Simulation summary

According to DFT (PBEsol), ordered Ge-for-Si substitution (1 per 8 Si sites) in Si (elemental silicon) (#227) (charge-neutral Si7Ge cell with P-43m symmetry, sheared on the (111) plane in the [11-2] direction, remaining stresses relaxed to zero) has a true shear stress (at 1.4% shear strain) of 0.72 GPa, a true shear stress (at 3.5% shear strain) of 1.73 GPa, a true shear stress (at 7% shear strain) of 3.21 GPa, a true shear stress (at 10.5% shear strain) of 4.36 GPa, a true shear stress (at 14% shear strain) of 5.24 GPa and a true shear stress (at 17.5% shear strain) of 5.81 GPa.

According to r2SCAN+rVV10//rev-vdW-DF2, the reaction Ru(CH2CHCHCH2)(CO)3(g) + 3 CH3OH(g) → Ru(s) + CH2CHCHCH2(g) + 6 HCHO(g) (remark: this method missed its lab check, putting depositions too far uphill) has an electronic reaction energy of 5.64 eV, a reaction free energy with each gas at 1 bar (200 °C) of 3.02 eV, a reaction free energy with each gas at 1 bar (300 °C) of 2.58 eV and a reaction free energy with each gas at 1 bar (400 °C) of 2.14 eV.

According to rev-vdW-DF2, CH3CO* → CH2CO* + H* on Co(0001) (remark: this method missed its lab check) has an activation barrier from the adsorbed reactant of 0.68 eV.

At the LAK + Landauer transport level, the Cu/TaN/Cu trilayer of fcc Cu(111) and Ta-terminated rock-salt TaN(111), 15 atomic planes thick (bottom-to-top order, 13:9:13 commensurate interface supercell (surface cells per layer), max. strain 1.5%, layer-to-layer twist of close-packed rows 14°, then 14°, top electrode twinned with respect to the bottom one) (remark: the same calculation in r2SCAN missed its lab check on sharp joins of pure metals; an idealized interface) shows a specific resistance of 4.08 fΩ m², a mean electron reflection probability of 82.0 % and a Landauer conductance per area of 0.2011 ×10¹⁵ S/m².

At the HSE06 on r2SCAN geometries level, a Zn atom (bonded to 4 O at 1.90 to 2.10 Å) in InGaZnO4 (amorphous, low density, 4.75 g/cm³) (pristine structure from quench run 2) (remark: such values missed their lab check; a learned potential made the glass) shows a quadrupole coupling C_Q of ⁶⁷Zn of 34.5 MHz.

According to rev-vdW-DF2//r2SCAN+rVV10, the reaction Zr(NMe2)2* + 2 F* → Zr vacancy + ZrF2(NMe2)2(g) at a top Zr atom (originally bonded to already come out onto the surface, 6.4 Å from its site, and has 6 F) on fluorinated (-111) facet of m-ZrO2 carrying 18.0 F per square nanometre (with surface reconstruction, 1.33 nm² surface cell) (remark: not checked against measurements; includes a rearrangement of the surface; the surface has many rebuilt forms, and lower ones may exist; the surface is metastable, as it has a lower form) has a desorption energy of the etch product of 2.49 eV.

At the HSE06-D3(BJ)//r2SCAN+rVV10 level, the reaction O-H* + MoCl5 → O-MoCl4* + HCl at a full inhibitor layer of trimethoxy(propyl)silane (bound by Si(nPr)(OMe)3 + H* → SiC5H13O2* + CH4O; 2.3 per nm²) on hydroxylated (-111) surface of monoclinic ZrO2, with 4.5 bridging OH groups per nm² (lateral cell area: 1.33 nm²) (remark: not checked against measurements; a higher saddle may lie on the way; from a constrained structure, not a true saddle) shows a transition-state energy (relative to the separated reactants) of 2.29 eV, an activation barrier (from the adsorbed state) of 2.95 eV and a shift of the transition-state energy by the inhibitor (inhibited less uninhibited surface, each at its best site) of 4.73 eV.

At the DD-PBE0 on r2SCAN+rVV10 geometries level, rutile-type TiO2 with 2 substitutional Al on the Ti sublattice and 1 vacancy on the O sublattice per 24-formula-unit cell (lowest arrangement found, stress-free, space group Amm2) (remark: not checked against measurements) shows a theoretical band gap of 3.21 eV.

According to ωB97M-V//ωB97X-D3(BJ), the gas-phase dissociation Nb(O)Me3⁺ → NbMe3⁺ + O (remark: not checked against measurements) has a dissociation energy at 0 K of 5.03 eV.

According to PBEsol (partly with r2SCAN force constants) + T-matrix, Ru replacing Si in 4H-carborundum (polytype 4H, site Si_h, charge state 0) (remark: not checked against measurements; from a small supercell, whose images affect the defect strongly) has a resonant phonon-scattering frequency of 4.2 THz.

At the DFT-LDA level, aluminum-doped HfO2 in the polar Pca2_1 phase, Al on 6.25% of cation sites with compensating V_O on 1.56% of O sites ((001)-oriented film at -3% epitaxial strain, biaxial, one Hf30Al2O63 special quasirandom structure, uniform switching through the t-phase) (remark: the same calculation in r2SCAN+rVV10 missed its lab check; real films switch at far lower fields) shows an intrinsic coercive field from the path's steepest slope (forward) of 13.8 MV/cm and an intrinsic coercive field from the path's steepest slope (backward) of 12.9 MV/cm.

At the DFT (PBEsol) level, the band of the rock of CH3 bonded to C (mixed with the rock of CH2 bonded to C and N; the 4th highest in wavenumber of 4 such; 2 modes per cell) at the reacting site after the step N-H* + Hf(NEtMe)4 → N-Hf(NEtMe)3* + HNEtMe on NH2-terminated α-cristobalite SiO2(101) (4.9 NH2/nm²) (lateral cell size 1.6 nm²) (remark: not checked against measurements; one of several forms of this termination; the product may have lower forms) shows an infrared intensity (per cell, field normal to the surface) of 3.1 km/mol.

At the rev-vdW-DF2 level, the reaction MoCp2Cl2* + Si* → MoCp2Cl* + SiCl* on Mo(110) (remark: the barrier may be too low, as DFT didn't follow the whole path; the barrier may be far too high, as the path may not begin at the reactant's lowest pose) shows a Mo-Cl distance in the transition state (breaking bond) of 3.57 Å, a Cl-Si distance in the transition state (forming bond) of 2.15 Å, a magnitude of the transition state's imaginary frequency (rigid slab) of 36 cm-1, a net Bader charge on the adsorbate in the transition state of -1.37 e and a zero-point correction to the forward barrier of 0.04 eV.

At the rev-vdW-DF2 level, N adlayer on the mixed Al/Ni-terminated NiAl(110) surface (simulation cell of 0.94 nm² in the surface plane) (remark: not checked against measurements; the surface itself rearranges; at best metastable in rev-vdW-DF2) shows a mean formation energy per adsorbate (12.8 per nm², against N2(g)) of -0.05 eV and a mean formation energy per adsorbate (13.8 per nm², against N2(g)) of 0.02 eV.

At the harmonic transition-state theory on rev-vdW-DF2 level, SiHOCH3_ads → SiOCH3_ads + H_ads on silicon-terminated NbSi2(10-12) (remark: this method missed its lab check on barriers) shows a log10 of the backward rate constant in s⁻¹ (300 °C, per site at unit coverages) of 9.4.

According to B2GP-PLYP-D3(BJ)//ωB97X-D3(BJ), the gas-phase dissociative ionization e⁻ + ZrF4(NMe3) → ZrF4⁺ + NMe3 + 2 e⁻ (remark: not checked against measurements) has a thermochemical threshold energy at 0 K of 15.28 eV.

According to PBE0-D3(BJ), the gas-phase reaction BiH2(OMe) → BiH2 + OMe (remark: not checked against measurements) has a bond dissociation enthalpy at 298 K of 215.1 kJ/mol and a reaction entropy at 298 K and 1 bar of 158 J/(mol K).

According to r2SCAN ΔSCF on r2SCAN+rVV10 geometries, an O atom (in C9H17HfN2O3; bonded to O and C) of the adsorbed product of the step O-Hf(C5H5)(NMe2)2* + O3 → O-Hf(C5H5)(NMe2)(NMeCH2-OOOH)* (earlier: HfCp(NMe2)3 binds at O-H and loses NMe2 as HNMe2) on hydroxylated monoclinic HfO2(-111) surface (2.3 terminal OH/nm², 2.3 bridging OH/nm²) (adsorbate coverage of 0.76 per nm²) (remark: not checked against measurements; the product may have lower forms) has an initial-state part of the O 1s shift (relative to O bonded to O in gaseous O3) of -0.88 eV.

According to r2SCAN+rVV10 with HSE06 band edges, Sn replacing B in hexagonal boron nitride (best-case growth conditions for incorporation, μ_Sn = 0 eV and μ_B = -1.77 eV with the elemental standard states as zero) (remark: not converged with the cell's size; not checked against measurements) has a formation energy with Fermi level at valence band top (charge +1) of 3.55 eV, a formation energy with Fermi level at valence band top (charge 0) of 5.78 eV, a formation energy with Fermi level at valence band top (charge -1) of 8.50 eV and a formation energy with Fermi level in mid gap of 5.74 eV.

According to PBE0-D3(BJ) on r2SCAN+rVV10 geometries, the reaction Hf-N + H2O → Hf-OH + H-N of one molecule with one Hf-N bond in non-crystalline Hf2Si2O5N2 (attack at Hf bearing 3 O and 2 N, at one 2.01 Å bond selected for a low-energy TS, leaving N attached to 4 Hf with its other bonds at 96°, 103° and 151° to this one) (remark: the same calculation in r2SCAN+rVV10 missed its lab check on reaction energies; a learned potential made the glass; other bonds change too; the search is unsure in glasses with a metal; the attacked bond doesn't fully break) has a reaction energy (from the free gas and the empty glass, negative if favourable) of -1.59 eV.

At the HSE06 on r2SCAN geometries level, a Ga atom (bonded to 4 O; 3.59 Å from the defect) at interstitial H (charge -1; as H on metal; nearest metals Ga at 1.5 Å, Ga at 2.7 Å, In at 2.8 Å, Ga at 3.0 Å and Ga at 3.0 Å) in amorphous indium gallium zinc oxide with an atomic ratio of In:Ga:Zn = 1:2:1 (remark: such values missed their lab check; a learned potential made the glass; usually not the lowest form at this charge; includes a lasting rearrangement of the glass) shows a quadrupole coupling C_Q of ⁷¹Ga of 19.8 MHz.

At the optB88-vdW//r2SCAN+rVV10 level, the reaction [C2H5O]* + Hf(MeCp)2Me(OMe) → Me* + [C2H5O]Hf(MeCp)2(OMe) (Hf(MeCp)2Me(OMe) = methoxo(methyl)bis(methylcyclopentadienyl)hafnium) at a full inhibitor layer of ethanol (bound by EtOH → C2H5O* + ½ H2; 6.7 per nm²), less one molecule per cell, on bare W(110) (1.48 nm² cell) (remark: not checked against measurements; a higher saddle may lie on the way; an inhibitor lifts off the surface, over an unknown barrier; includes a rearrangement of the surface; the reference layer relaxed to a lower form; the top may be a constrained point on the way into the layer) shows a transition-state energy (relative to the separated reactants) of 1.85 eV.

At the r2SCAN meta-GGA level, an O atom (bonded to 3 In and 1 Ga at 1.85 to 2.34 Å) in amorphous oxide of In and Ga in the atomic ratio 3:1 (pristine structure from quench run 3) (remark: such values missed their lab check; a learned potential made the glass) shows a quadrupole coupling C_Q of ¹⁷O of 2.68 MHz and a field-gradient asymmetry η of 0.65.

At the ωB97M-V/SMD//B3LYP-D4 with no outer waters level, the aqueous conversion of [WO3(C6H4O2)(H2O)]²⁻ (distorted octahedral, singlet, ligand bound by 2 phenolic O) to [WO3(C6H4O2)]²⁻ (trigonal bipyramidal, singlet, ligand bound by 2 phenolic O) (balanced by liquid water; ligand, in any protonation state: catecholate) (remark: not checked against measurements) shows a standard Gibbs energy change at 25 °C of -8.4 kJ/mol.